DFT results

Crystal & Case & Functional & Remark & Result \\
\hline
melt-quenched amorphous InGaZnO4 (quench rate 270 K/ps) & O atom (bonded to 2 In and 1 Zn; 3.08 Å from the defect) at an O vacancy holding two H (charge 0; as two H on metals; the missing O was bonded to 3 Zn; nearest metals Zn at 1.6 Å, Zn at 2.1 Å, Zn at 2.3 Å, Zn at 3.1 Å and In at 3.7 Å) & HSE06 on r2SCAN geometries & such values missed their lab check; a learned potential made the glass & ¹⁷O quadrupolar coupling constant C_Q 3.71 MHz \\
amorphous In-Zn-O with In:Zn = 2:1 & O atom (bonded to 3 In and 1 Zn; 3.95 Å from the defect) at interstitial H (charge -1; as a hydroxyl; nearest metals In at 2.3 Å, Zn at 2.3 Å, In at 2.4 Å, In at 2.5 Å and In at 2.9 Å) & DFT-r2SCAN & such values missed their lab check; a learned potential made the glass; it may ionize in a larger cell; metals trap two of the electrons, and in HSE06 such forms are almost never as stable as charge +1; includes a lasting rearrangement of the glass; the sign means little, as η is near 1 & ¹⁷O quadrupolar coupling constant C_Q 0.65 MHz; EFG asymmetry parameter η 0.94 \\
amorphous Ga-Zn oxide (Ga:Zn = 1:5) & O atom (bonded to 4 Zn; 3.07 Å from the defect) at an O vacancy holding one H (charge +1; as H on metal; the missing O was bonded to 1 Ga and 3 Zn; nearest metals Zn at 1.5 Å, Zn at 2.1 Å, Zn at 2.1 Å, Ga at 2.4 Å and Zn at 3.4 Å) & LAK on r2SCAN geometries & such values missed their lab check; a learned potential made the glass & ¹⁷O quadrupolar coupling constant C_Q 2.21 MHz \\
amorphous oxide with a metal composition of In:Ga:Zn = 1:1:4 & O atom (bonded to 2 In and 1 Zn; to 3 In and 1 Zn without the defect; 3.18 Å from the defect) at an O vacancy holding two H (charge 0; as two H on metals; the missing O was bonded to 4 Zn; nearest metals Zn at 1.9 Å, Zn at 2.0 Å, Zn at 2.1 Å, Zn at 2.1 Å and Zn at 3.7 Å) & LAK on r2SCAN geometries & such values missed their lab check; a learned potential made the glass; includes a lasting rearrangement of the glass & ¹⁷O quadrupolar coupling constant C_Q 4.89 MHz \\
amorphous In-Zn-O with In:Zn = 1:1 & O atom (bonded to 4 In at 2.11 to 2.27 Å), quenched structure 4, no defects & r2SCAN with semicore states & such values missed their lab check; a learned potential made the glass & ¹⁷O quadrupolar coupling constant C_Q 1.12 MHz \\
amorphous oxide with a metal composition of In:Ga:Zn = 2:1:1 & O atom (bonded to 3 In and 1 Ga; 2.96 Å from the defect) at an O vacancy holding two H (charge +2; as one H on metal and a hydroxyl; the missing O was bonded to 3 In and 1 Zn; nearest metals Zn at 1.8 Å, In at 2.1 Å, In at 2.4 Å, In at 2.4 Å and Ga at 3.8 Å) & DFT-r2SCAN & such values missed their lab check; a learned potential made the glass & ¹⁷O quadrupolar coupling constant C_Q -2.32 MHz; EFG asymmetry parameter η 0.48 \\
amorphous oxide with a metal composition of In:Ga:Zn = 2:2:1 & O atom (neighbours Ga at 1.81 Å (which has 4 O), Ga at 1.84 Å (4 O), In at 2.20 Å (6 O); 2.38 Å from the defect) at interstitial H (charge -1; as H on metal; nearest metals In at 1.7 Å, Ga at 2.5 Å, Ga at 2.6 Å, Ga at 3.3 Å and Ga at 3.3 Å) & DFT-r2SCAN & such values missed their lab check; a learned potential made the glass; the structure isn't a minimum in HSE06; usually not the lowest form at this charge & ¹⁷O quadrupolar coupling constant C_Q 5.90 MHz; EFG asymmetry parameter η 0.45 \\
amorphous oxide with a metal composition of In:Ga:Zn = 1:3:2 & O atom (bonded to 2 In and 1 Ga at 1.84 to 2.16 Å), quenched structure 5, no defects & LAK on r2SCAN geometries & such values missed their lab check; a learned potential made the glass & ¹⁷O quadrupolar coupling constant C_Q 5.30 MHz \\
amorphous In-Ga-Zn oxide (In:Ga:Zn = 2:3:1) & O atom (bonded to 3 In at 2.01 to 2.09 Å), defect-free, quenched sample 1 & HSE06 on r2SCAN geometries & such values missed their lab check; a learned potential made the glass & ¹⁷O quadrupolar coupling constant C_Q 5.87 MHz \\
amorphous Ga2O3 (a-Ga2O3) & O atom (bonded to 3 Ga; 1.89 Å from the defect) at an O vacancy (charge 0; the missing O was bonded to 3 Ga; nearest metals Ga at 1.3 Å, Ga at 1.8 Å, Ga at 1.9 Å, Ga at 3.2 Å and Ga at 3.4 Å) & HSE06 on r2SCAN geometries & such values missed their lab check; a learned potential made the glass; includes a lasting rearrangement of the glass & ¹⁷O quadrupolar coupling constant C_Q 4.69 MHz \\
amorphous oxide with a metal composition of In:Ga:Zn = 2:1:2 & O atom (bonded to 1 In, 1 Ga and 1 Zn; 3.20 Å from the defect) at an O vacancy (charge 0; the missing O was bonded to 2 In, 1 Ga and 1 Zn; nearest metals Zn at 1.5 Å, In at 1.9 Å, Ga at 2.5 Å, In at 2.6 Å and Zn at 3.1 Å) & HSE06 on r2SCAN geometries & such values missed their lab check; a learned potential made the glass; the sign means little, as η is near 1 & ¹⁷O quadrupolar coupling constant C_Q 4.07 MHz \\
amorphous oxide with a metal composition of In:Ga:Zn = 5:1:6 & O atom (bonded to 1 In and 3 Zn at 1.95 to 2.19 Å), quenched structure 4, no defects & LAK on r2SCAN geometries & such values missed their lab check; a learned potential made the glass & ¹⁷O quadrupolar coupling constant C_Q -1.75 MHz \\
amorphous oxide with a metal composition of In:Ga:Zn = 1:2:1 & O atom (bonded to 1 In, 1 Ga and 1 Zn; 3.92 Å from the defect) at an O vacancy (charge +2; the missing O was bonded to 2 Ga and 1 Zn; nearest metals Zn at 2.2 Å, Ga at 2.3 Å, Ga at 2.3 Å, Ga at 3.0 Å and Ga at 3.2 Å) & LAK on r2SCAN geometries & such values missed their lab check; a learned potential made the glass & ¹⁷O quadrupolar coupling constant C_Q 4.16 MHz \\
amorphous Ga-Zn-O with Ga:Zn = 5:1 & O atom (bonded to 1 Ga and 2 Zn at 1.82 to 2.01 Å), quenched structure 1, no defects & r2SCAN with semicore states & such values missed their lab check; a learned potential made the glass & ¹⁷O quadrupolar coupling constant C_Q 6.26 MHz \\
amorphous oxide with a metal composition of In:Ga:Zn = 3:1:2 & O atom (bonded to 3 In and 1 Zn; 3.17 Å from the defect) at an O vacancy (charge 0; the missing O was bonded to 2 In and 1 Ga; nearest metals In at 1.7 Å, In at 2.3 Å, Ga at 2.4 Å, Ga at 3.1 Å and Zn at 3.5 Å) & DFT-r2SCAN & such values missed their lab check; a learned potential made the glass; it may ionize in a larger cell & ¹⁷O quadrupolar coupling constant C_Q 3.35 MHz; EFG asymmetry parameter η 0.10 \\
amorphous In2O3 (a-In2O3) & O atom (bonded to 4 In at 2.09 to 2.24 Å), quenched structure 1, no defects & DFT-r2SCAN & such values missed their lab check; a learned potential made the glass & ¹⁷O quadrupolar coupling constant C_Q 2.97 MHz; EFG asymmetry parameter η 0.64 \\
amorphous oxide with a metal composition of In:Ga:Zn = 10:1:1 & O atom (bonded to 3 In and 1 Ga; 3.91 Å from the defect) at interstitial H (charge -1; as H on metal; nearest metals In at 1.8 Å, In at 2.1 Å, In at 2.9 Å, In at 2.9 Å and In at 3.2 Å) & HSE06 on r2SCAN geometries & such values missed their lab check; a learned potential made the glass; usually not the lowest form at this charge & ¹⁷O quadrupolar coupling constant C_Q -2.79 MHz \\
amorphous In-Ga-O with In:Ga = 1:1 & O atom (bonded to 1 In and 2 Ga; 2.68 Å from the defect) at an O vacancy holding two H (charge 0; as two H on metals; the missing O was bonded to 1 In and 2 Ga; nearest metals Ga at 1.9 Å, Ga at 2.0 Å, In at 2.2 Å, In at 3.5 Å and Ga at 3.7 Å) & DFT-r2SCAN & such values missed their lab check; a learned potential made the glass & ¹⁷O quadrupolar coupling constant C_Q 4.31 MHz; EFG asymmetry parameter η 0.46 \\
amorphous oxide with a metal composition of In:Ga:Zn = 1:4:1 & O atom (bonded to 2 In and 1 Ga at 1.86 to 2.15 Å), quenched structure 1, no defects & LAK on r2SCAN geometries & such values missed their lab check; a learned potential made the glass & ¹⁷O quadrupolar coupling constant C_Q 4.70 MHz \\
amorphous oxide with a metal composition of In:Ga:Zn = 1:3:6 & O atom (bonded to 1 In, 2 Ga and 1 Zn; to 1 In and 2 Ga without the defect; 3.69 Å from the defect) at an O vacancy (charge +2; the missing O was bonded to 2 In, 1 Ga and 1 Zn; nearest metals In at 2.0 Å, Zn at 2.2 Å, Ga at 2.3 Å, In at 2.7 Å and Zn at 3.3 Å) & LAK on r2SCAN geometries & such values missed their lab check; a learned potential made the glass; includes a lasting rearrangement of the glass & ¹⁷O quadrupolar coupling constant C_Q 3.41 MHz \\
amorphous In-Ga-Zn oxide (In:Ga:Zn = 4:1:1) & O atom (bonded to 3 In and 1 Ga; 2.79 Å from the defect) at an O vacancy (charge 0; the missing O was bonded to 4 In; nearest metals In at 1.7 Å, In at 1.9 Å, In at 2.4 Å, In at 2.7 Å and In at 3.5 Å) & LAK on r2SCAN geometries & such values missed their lab check; a learned potential made the glass & ¹⁷O quadrupolar coupling constant C_Q 3.83 MHz \\
amorphous oxide with a metal composition of In:Ga:Zn = 3:1:1 & O atom (bonded to 1 In and 2 Ga; 3.05 Å from the defect) at an O vacancy (charge 0; the missing O was bonded to 3 In; nearest metals In at 1.7 Å, In at 1.8 Å, In at 2.2 Å, In at 3.2 Å and Ga at 3.6 Å) & LAK on r2SCAN geometries & such values missed their lab check; a learned potential made the glass & ¹⁷O quadrupolar coupling constant C_Q 3.37 MHz \\
amorphous In-Ga-Zn oxide (In:Ga:Zn = 3:2:1) & O atom (of a hydroxyl; neighbours In at 2.07 Å (which has 5 O), In at 2.14 Å (6 O); H at 0.976 Å; 0.98 Å from the defect) at interstitial H (charge +1; as a hydroxyl; nearest metals In at 2.6 Å, Ga at 2.6 Å, In at 2.8 Å, In at 3.1 Å and In at 3.1 Å) & DFT-r2SCAN & such values missed their lab check; a learned potential made the glass; includes a lasting rearrangement of the glass; the sign means little, as η is near 1 & ¹⁷O quadrupolar coupling constant C_Q -5.97 MHz; EFG asymmetry parameter η 0.99 \\
amorphous oxide with a metal composition of In:Ga:Zn = 4:2:3 & O atom (bonded to 2 In and 1 Ga at 1.88 to 2.26 Å), quenched structure 6, no defects & LAK on r2SCAN geometries & such values missed their lab check; a learned potential made the glass & ¹⁷O quadrupolar coupling constant C_Q 3.12 MHz \\